First-principles data

Calculations on orthorhombic GaSnO(BO₃) (space group Pnma, #62) with r2SCAN+rVV10 yield a density of 5.25 g/cm³, an energy above competing phases of -8 meV/atom and a cohesive energy of 5.60 eV/atom.